According to a fit to the RPA's screening (on r2SCAN's bands), hexagonal barium chloride has an inverse range of the screening of 1.30 Å⁻¹.